Within r²SCAN+rVV10, an isolated Mo adatom on Al(111) whose top layer contains Pb at a fraction of 1/4 (remark: the adatom is metastable, as it's lower once it enters or rearranges the surface; functionals disagree on its spin; the added element's arrangement is assumed) is found to have a distance to the nearest Al atom (at its lowest site) of 2.51 Å, a height above the clean surface's outermost atom (at its lowest site) of 0.39 Å, a Bader charge (at its lowest site) of -1.62 e and a magnitude of its Hirshfeld spin moment (at its lowest site) of 1.29 μB.